Compound & Symmetry & Theory & Calculated minimum vertical band gap [eV] \\
\hline
AlBN$_{2}$ & P3m1, No. 156 & HSE06@PBE & 6.547 \\